Computed values

Formula & Space group & Theory & Result \\
\hline
MoSi2-type Au$_{2}$Al & - & r2SCAN & resistivity times mean free path along worst axis 14.1 ×10⁻¹⁶ Ω m² \\
orthorhombic magnesium vanadium boride (MgVB$_{14}$) & Imma & r2SCAN & elastic constant (C11) 533 GPa; elastic constant (C12) 72.7 GPa; elastic constant (C13) 98.3 GPa; elastic constant (C22) 395 GPa; elastic constant (C23) 69.9 GPa; elastic constant (C33) 446 GPa \\
K3CrBr6 & P21/c & r²SCAN+U+rVV10 & field gradient Vzz (Cr) 0.58 ×10²¹ V/m²; field gradient's asymmetry (Cr) 0.28; quadrupole coupling size (Cr) 2.11 MHz; highest NQR line (Cr) 1.07 MHz \\
Co3RhSb4 & P2/m & r2SCAN & plasma frequency 3.19 eV; rms Fermi velocity 3.71 ×10⁵ m/s; resistivity times mean free path 19.2 ×10⁻¹⁶ Ω m²; lowest plasma frequency 3.16 eV; highest plasma frequency 3.22 eV; resistivity times mean free path along best axis 18.0 ×10⁻¹⁶ Ω m² \\